DFT results

| Compound | Symmetry | Case | Functional | Formation energy E_f [eV] |
|---|---|---|---|---|
| Bi5TiNbWO15 | Cc | neutral vacancy on the O sublattice, oxygen-rich environment | r2SCAN | 3.83 |